Calculated properties

When rhombohedral NaN3 (sodium azide) (R-3m) (uniaxial strain ∥ [0001]: +3%, transverse dimensions constant) is calculated with r2SCAN, the mh* (harmonic average over directions) is 2.220 mₑ, the strain energy per atom is 3.876 meV per atom and the axial stress under uniaxial loading (tensile positive) is 3.153 GPa.
We ran PBEsol on hexagonal indium nitride ((0001) biaxial strain, ε = -1.2%) and found that its unit cell dimension a is 3.489 angstrom, its c-axis length is 5.757 angstrom, its mass per unit volume is 7.050 g/cc, its avg. NN distance rNN is 2.141 angstrom, its shortest In nearest-neighbour distance is 2.141 angstrom and its maximum first-shell bond length around indium is 2.154 angstrom. In the lab, unstrained InN (P63mc) shows a density of 6.88 g/cm³. In the lab, unstrained InN (wurtzite, P63mc) shows a = 3.54, c = 5.74 Å.